{"compound": "zincblende GaP", "space_group": "F-43m", "system": "vacancy on the P sublattice, q = +3, n_def = 1 × 10²⁰ cm⁻³, no scattering by free carriers", "method": "HSE06 (partly with r2SCAN force constants) + T-matrix and Boltzmann transport", "remark": "the same calculation in r2SCAN missed its lab check on dopants that give free carriers; the defect's scattering is probably a little low; a lower structure may have been missed; this charge state may not be the stable one", "LTC at room temperature with a 20 nm boundary MFP [W/m·K]": 5.54, "LTC at room temperature with a 100 nm boundary MFP [W/m·K]": 10.1, "LTC at room temperature with a 1000 nm boundary MFP [W/m·K]": 16.4}
{"compound": "beta-Ga2O3", "space_group": "C2/m", "system": "Au on Ga's site, octahedral Ga site, charge +2, no free-carrier scattering, 1e20 defects/cm³, axes b < c < a", "method": "r2SCAN + T-matrix and Boltzmann transport", "remark": "this method missed its lab check on dopants that give free carriers; the defect's scattering is probably a little low", "lattice contribution to the thermal conductivity parallel to a at room temperature [W/m·K]": 12.2, "lattice contribution to the thermal conductivity along [010] at room temperature [W/m·K]": 19.1, "lattice thermal conductivity perpendicular to the ab plane at room temperature [W/m·K]": 15.7}
{"compound": "zincblende GaAs", "space_group": "F-43m", "system": "Mn incorporated on the Ga sublattice, q = -1, S = 5/2, without phonon–carrier scattering, n_def = 1×10²⁰ cm⁻³", "method": "HSE06 (partly with r2SCAN force constants) + T-matrix and Boltzmann transport", "remark": "the same calculation in r2SCAN missed its lab check on dopants that give free carriers; the defect's scattering is probably a little low; leaves out scattering by the defect's spin or reorientation", "LTC at room temperature with a 20 nm boundary MFP [W/m·K]": 6.39, "LTC at room temperature with a 100 nm boundary MFP [W/m·K]": 13.1, "LTC at room temperature with a 1000 nm boundary MFP [W/m·K]": 23.2}
{"compound": "MgO", "space_group": "Fm-3m", "system": "Au incorporated on the Mg sublattice, q = +1, S = 2/2, without phonon–carrier scattering, n_def = 1×10²⁰ cm⁻³", "method": "r2SCAN + T-matrix and Boltzmann transport", "remark": "this method missed its lab check on dopants that give free carriers; the defect's scattering is probably a little low; leaves out scattering by the defect's spin or reorientation", "LTC at room temperature with a 20 nm boundary MFP [W/m·K]": 16.6, "LTC at room temperature with a 100 nm boundary MFP [W/m·K]": 24.7, "LTC at room temperature with a 1000 nm boundary MFP [W/m·K]": 30.9}